Simulation summary

Q: What does DFT-r2SCAN give for monoclinic ZrO2 in P2_1/c?
A: The mass per unit volume is 5.78 g/cm³, the energy relative to competing phases is -364 meV/atom and the cohesion energy is 7.53 eV/atom.
Measurements on ZrO2 (P21/c) find a density of 5.65 g/cm³ (monoclinic) and a cohesive energy of 7.63 eV per atom (monoclinic, atomization enthalpy at 298 K, thermochemical cycle).

Q: What does DFT-r2SCAN give for NiBe16Si16As32 in P2?
A: The mass per unit volume is 4.16 g/cm³, the energy relative to competing phases is 32 meV/atom and the cohesion energy is 3.84 eV/atom.